GeS2 [I-42d] (+1% biaxial strain in the (100) plane) was studied in PBEsol+D3(BJ), where its conduction-band effective mass equals 0.59 m_0.